Compound & Space group & Functional & Remark & Total magnetic moment per atom [μB per atom] \\
\hline
BiMg2O2(PO4) & Cmcm & HSEsol & - & 0.00 \\
WICl$_3$ & C2/m & HSEsol & - & 0.00 \\
YSbAs & P-1 & r²SCAN & - & 0.00 \\
Dy2O2Te & I4/mmm & PBE & 4f moments left out & 0.00 \\
TiVO$_4$ & C222$_1$ & r²SCAN+U & - & 0.17 \\
aluminium trifluoride & Cmmm & r²SCAN & - & 0.00 \\
BaZnF4 & I41/a & HSE06 & - & 0.00 \\
LaCo$_2$ & R3m & r²SCAN & - & 0.02 \\
Cs$_2$Mn$_7$As$_4$Te$_2$ & Pmm2 & r²SCAN+rVV10 & - & 0.33 \\
AsIO$_6$ & R$\bar{3}$ & r²SCAN+rVV10 & - & 0.00 \\
In2Hf3O9 & C2 & r²SCAN+U & - & 0.00 \\
CaZnMn2O4 & Cmmm & PBE+U & - & 0.00 \\
Ba$_2$CrOsO$_6$ & P$\bar{6}$m2 & r²SCAN & - & 0.00 \\
Na$_8$La$_2$O$_7$ & R$\bar{3}$m & r²SCAN & - & 0.00 \\
KAuO2 & Pmmm & r²SCAN+rVV10 & - & 0.00 \\
Cs$_2$P$_2$Se$_6$ & Immm & r²SCAN+rVV10 & - & 0.00 \\
KLaVO$_4$ & P2$_1$/m & r²SCAN+rVV10 & the magnetic order is undecided & 0.00 \\
RbAl(CO3)2 & R-3m & r²SCAN+rVV10 & - & 0.00 \\
Rh$_3$TlPbS$_2$ & R$\bar{3}$m & r²SCAN & - & 0.00 \\
manganese(IV) oxide & C2/m & r²SCAN+U & the magnetic order is undecided & 0.73 \\
LuAsO$_3$ & R$\bar{3}$ & PBE & - & 0.00 \\
ZrIrBi & F$\bar{4}$3m & r²SCAN+D4 & - & 0.00 \\
YAu$_2$Sn & Fm$\bar{3}$m & r²SCAN & - & 0.00 \\
AgPbSF & P4/nmm & r²SCAN+rVV10 & - & 0.00 \\
Ti$_2$TcNi & Fm$\bar{3}$m & r²SCAN & - & 0.00 \\
YScIr$_4$B$_4$ & F222 & r²SCAN & - & 0.00 \\
Eu$_2$OsH$_6$ & P6$_3$mc & r²SCAN & - & 1.56 \\
ScIBr & P6$_3$mc & r²SCAN+rVV10 & the magnetic order is undecided & 0.00 \\
CsCl-type potassium iodide & - & r²SCAN & - & 0.00 \\
Rh$_2$VSi & I4/mmm & PBE & - & 0.27 \\
PdPtAu$_2$ & R$\bar{3}$m & r²SCAN & - & 0.00 \\
RbTi3O5N & Immm & r²SCAN+rVV10 & - & 0.00 \\